First-principles data

Compound	Method	Closest V separation at the energetically most favourable adsorption site [Å]	Height h at the preferred adsorption site, above the top atom of the clean surface [Å]	Bader charge in the ground-state adsorption site [e]	Absolute value of the Hirshfeld-projected spin moment on the adatom, most stable site [Bohr magnetons]
Ru/V(110) (single adatom)	GGA-PBEsol	2.23	1.63	-0.84	0.00